DFT results

| compound | space group | system | functional | result |
|---|---|---|---|---|
| LaI2Br | Cmcm | (010) surface | r²SCAN+rVV10 | surface energy γ 0.12 J/m² |
| Si9O4N6 | P21 | - | r²SCANh | magnetization M 0.00 μB/atom |
| Ba7Sr6Hg(O2)14 | P-1 | - | DD-r²SCANH with spin-orbit coupling | calculated electronic band gap 4.69 eV |
| DyCu4Al8 | I4/mmm | - | r2SCAN | rigidity modulus 74 GPa; E 182 GPa |
| Ti2Pt2PbSn | P-4m2 | - | HSE06 | calculated Eg^dir 1.20 eV; calculated band gap including spin-orbit coupling 1.13 eV |
| ZrRu3Al2 | Cmmm | - | RPBE | energy of nitrogen adsorption with the revised Perdew–Burke–Ernzerhof (RPBE) functional -0.71 eV |
| Ra2ZrTaO6 | Fm-3m | - | r2SCAN | bulk modulus B 173 GPa |
| HfTa3Si2(010) slab | Fmm2 | - | r2SCAN | surface energy γ 2.92 J/m² |